{"formula": "BaCaZn", "sg": "P4/mmm", "case": "Sr substituting for Ba, 25% Sr", "xc": "PBEsol", "average DOS within approximately ±0.4 eV of the Fermi level [states/eV per atom]": 0.883}
{"formula": "MnPtNi2", "sg": "P4/mmm", "xc": "r2SCAN", "average DOS within approximately ±0.4 eV of the Fermi level [states/eV per atom]": 0.665, "spin polarization near the Fermi level [%]": -23.97, "highest spin magnetic moment among all atomic sites [μ_B]": 3.792}